Computed values

| crystal | symmetry | method | result |
|---|---|---|---|
| orthorhombic Nb₂V₃B₆ | Cmmm, No. 65 | r²SCAN | electrons per atom (filled shells, Nb 4d) 4.2; band centre from the Fermi level (filled shells, Nb 4d) -3.33 eV; electrons per atom (filled shells, V 3d) 3.9; band centre from the Fermi level (filled shells, V 3d) -2.67 eV; electrons per atom (filled shells, B 2p) 2.6; band centre from the Fermi level (filled shells, B 2p) -5.03 eV |
| hexagonal Sc₃Zr₃IrTe₂ | P6̄2m, No. 189 | r²SCAN | electrons per atom (filled shells, Sc 3d) 1.9; band centre from the Fermi level (filled shells, Sc 3d) -1.54 eV; electrons per atom (filled shells, Zr 4d) 3.2; band centre from the Fermi level (filled shells, Zr 4d) -1.90 eV; electrons per atom (filled shells, Ir 5d) 7.9; band centre from the Fermi level (filled shells, Ir 5d) -3.43 eV |
| rhombohedral TbFe₃(BO₃)₄ (terbium iron borate) | R32, No. 155 | r²SCAN+U | electrons per atom (filled shells, O 2p) 5.0; band centre from the valence band top (filled shells, O 2p) -3.19 eV |
| orthorhombic Rb₂LiGeI₅ | Cmc2₁, No. 36 | r²SCAN+rVV10 | electrons per atom (filled shells, Rb 4p) 6.0; band centre from the valence band top (filled shells, Rb 4p) -9.98 eV; electrons per atom (filled shells, Ge 4s) 2.0; band centre from the valence band top (filled shells, Ge 4s) -6.34 eV; electrons per atom (filled shells, Ge 4p) 1.8; electrons per atom (filled shells, I 5p) 5.5 |
| trigonal LaAl₂Ge₂ | P3̄m1, No. 164 | r²SCAN | electrons per atom (filled shells, La 5d) 2.2; band centre from the Fermi level (filled shells, La 5d) -2.80 eV; electrons per atom (filled shells, La 4f) 0.2; band centre from the Fermi level (filled shells, La 4f) -2.02 eV; electrons per atom (filled shells, Al 3p) 1.8; band centre from the Fermi level (filled shells, Al 3p) -4.79 eV |
| CaPd2O4 | I41/a | r²SCAN | electrons per atom (filled shells, Pd 4d) 8.2; band centre from the Fermi level (filled shells, Pd 4d) -3.19 eV; electrons per atom (filled shells, O 2p) 4.9; band centre from the Fermi level (filled shells, O 2p) -3.08 eV |
| monoclinic Cs₂Tl₃Sb | C2/c, No. 15 | r²SCAN | electrons per atom (filled shells, Cs 5p) 5.9; band centre from the Fermi level (filled shells, Cs 5p) -10.01 eV; electrons per atom (filled shells, Tl 6s) 1.6; band centre from the Fermi level (filled shells, Tl 6s) -5.69 eV; electrons per atom (filled shells, Tl 6p) 1.7; electrons per atom (filled shells, Sb 5s) 1.7 |
| orthorhombic FeAsP | Pmn2₁, No. 31 | r²SCAN | electrons per atom (filled shells, P 3p) 3.4; band centre from the valence band top (filled shells, P 3p) -3.65 eV |
| Y6PtCu5 | Cmmm | r²SCAN | electrons per atom (filled shells, Y 4d) 2.2; band centre from the Fermi level (filled shells, Y 4d) -2.12 eV; electrons per atom (filled shells, Pt 5d) 9.0; band centre from the Fermi level (filled shells, Pt 5d) -3.65 eV; electrons per atom (filled shells, Cu 3d) 9.7; band centre from the Fermi level (filled shells, Cu 3d) -3.10 eV |
| monoclinic Na₄CoPoO₆ | P2/c, No. 13 | r²SCAN+U | electrons per atom (filled shells, Co 3d) 7.2; band centre from the valence band top (filled shells, Co 3d) -2.39 eV; electrons per atom (filled shells, Po 6p) 1.4; band centre from the valence band top (filled shells, Po 6p) -4.85 eV; electrons per atom (filled shells, O 2p) 5.1; band centre from the valence band top (filled shells, O 2p) -2.26 eV |
| BaPd2In4 | Pnma | r²SCAN | electrons per atom (filled shells, In 5p) 2.1; band centre from the Fermi level (filled shells, In 5p) -2.87 eV |
| orthorhombic ScMgPt₂Ga₄ | Amm2, No. 38 | r²SCAN | electrons per atom (filled shells, Ga 4p) 2.4; band centre from the Fermi level (filled shells, Ga 4p) -3.66 eV |
| orthorhombic RhPd₁₄Sn | Amm2, No. 38 | r²SCAN | electrons per atom (filled shells, Sn 5p) 2.5; band centre from the Fermi level (filled shells, Sn 5p) -4.34 eV |
| tetragonal Cs₃Sn₂Br₇ | I4/mmm, No. 139 | r²SCAN+rVV10 | electrons per atom (filled shells, Cs 5p) 6.0; band centre from the valence band top (filled shells, Cs 5p) -9.13 eV; electrons per atom (filled shells, Sn 5s) 1.9; band centre from the valence band top (filled shells, Sn 5s) -6.14 eV; electrons per atom (filled shells, Sn 5p) 1.6; electrons per atom (filled shells, Br 4p) 5.5 |
| orthorhombic Mg₂Ga₆Sn | Imm2, No. 44 | r²SCAN | electrons per atom (filled shells, Ga 4s) 1.2; band centre from the Fermi level (filled shells, Ga 4s) -6.44 eV; electrons per atom (filled shells, Ga 4p) 2.4; band centre from the Fermi level (filled shells, Ga 4p) -3.48 eV; electrons per atom (filled shells, Sn 5s) 1.5; band centre from the Fermi level (filled shells, Sn 5s) -6.25 eV |
| tetragonal BaAu₂ZnIn | I4̄m2, No. 119 | r²SCAN | electrons per atom (filled shells, In 5s) 1.6; band centre from the Fermi level (filled shells, In 5s) -5.49 eV; electrons per atom (filled shells, In 5p) 2.7; band centre from the Fermi level (filled shells, In 5p) -2.98 eV |
| tetragonal ZrCo₄B₄ | P4₂/n, No. 86 | r²SCAN | electrons per atom (filled shells, Zr 4d) 2.9; band centre from the Fermi level (filled shells, Zr 4d) -3.34 eV; electrons per atom (filled shells, Co 3d) 7.8; band centre from the Fermi level (filled shells, Co 3d) -2.62 eV; electrons per atom (filled shells, B 2p) 2.7; band centre from the Fermi level (filled shells, B 2p) -4.86 eV |
| hexagonal YF₃ (yttrium fluoride) | P6₃/m, No. 176 | r²SCAN | electrons per atom (filled shells, Y 4d) 0.9; band centre from the valence band top (filled shells, Y 4d) -2.21 eV; electrons per atom (filled shells, F 2p) 5.6; band centre from the valence band top (filled shells, F 2p) -1.33 eV |
| Fe4CoB2P | I4/mcm | r²SCAN | electrons per atom (filled shells, P 3p) 3.8; band centre from the Fermi level (filled shells, P 3p) -5.97 eV |
| tetragonal Pt₅GaSi | P4/mmm, No. 123 | r²SCAN | electrons per atom (filled shells, Pt 5d) 9.0; band centre from the Fermi level (filled shells, Pt 5d) -3.33 eV; electrons per atom (filled shells, Ga 4s) 1.2; band centre from the Fermi level (filled shells, Ga 4s) -7.06 eV; electrons per atom (filled shells, Ga 4p) 2.1; band centre from the Fermi level (filled shells, Ga 4p) -4.64 eV |
| hexagonal MgGaAl | P6̄m2, No. 187 | r²SCAN | electrons per atom (filled shells, Ga 4s) 1.3; band centre from the Fermi level (filled shells, Ga 4s) -6.22 eV; electrons per atom (filled shells, Ga 4p) 2.6; band centre from the Fermi level (filled shells, Ga 4p) -3.60 eV; electrons per atom (filled shells, Al 3p) 2.4; band centre from the Fermi level (filled shells, Al 3p) -3.75 eV |
| cubic Fr₂LiEuBr₆ | Fm3̄m, No. 225 | r²SCAN+rVV10 | electrons per atom (filled shells, Eu 5d) 1.8; electrons per atom (filled shells, Eu 4f) 6.4; band centre from the valence band top (filled shells, Eu 4f) -1.05 eV; electrons per atom (filled shells, Br 4p) 5.5; band centre from the valence band top (filled shells, Br 4p) -1.12 eV |
| monoclinic RbPb₂YCl₈ | P2/m, No. 10 | r²SCAN+rVV10 | electrons per atom (filled shells, Rb 4p) 6.0; band centre from the valence band top (filled shells, Rb 4p) -8.61 eV; electrons per atom (filled shells, Pb 6s) 2.0; band centre from the valence band top (filled shells, Pb 6s) -5.86 eV; electrons per atom (filled shells, Pb 6p) 1.2; electrons per atom (filled shells, Y 4d) 1.6 |
| Ba2LaCr2TaO8 | P4/mmm | r²SCAN+U | electrons per atom (filled shells, Cr 3d) 4.4; band centre from the valence band top (filled shells, Cr 3d) -1.87 eV; electrons per atom (filled shells, Ta 5d) 2.3; band centre from the valence band top (filled shells, Ta 5d) -5.77 eV; electrons per atom (filled shells, O 2p) 5.0; band centre from the valence band top (filled shells, O 2p) -4.01 eV |